DFT results

* gas-phase dissociative ionization e⁻ + InMe(dmae) → InMe⁺ + dmae + 2 e⁻, dmae: 2-dimethylaminoethoxo: PBE0-D3(BJ)//ωB97X-D3(BJ) (remark: not checked against measurements) 0 K thermochemical limit for the reaction 9.51 eV
* Cl⁻ + TiH$_{2}$⁺ (rearranged) ion-pair channel of gas-phase TiH$_{2}$Cl under electron impact: ωB97M-V//ωB97X-D3(BJ) (remark: not checked against measurements; unsure, as CCSD(T) disagrees) 0 K thermochemical limit for the reaction 7.97 eV
* gas-phase dissociative ionization e⁻ + GaMe2(PH3) → GaMe(PH3)⁺ + CH3 + 2 e⁻: PBE0-D3(BJ)//ωB97X-D3(BJ) (remark: not checked against measurements) 0 K thermochemical limit for the reaction 8.46 eV
* gas-phase dissociative ionization e⁻ + RhCp(PMe3) → Rh(PMe3) + Cp⁺ + 2 e⁻: r²SCAN-D4//ωB97X-D3(BJ) (remark: not checked against measurements; a ground state's spin is unsure) 0 K thermochemical limit for the reaction 11.26 eV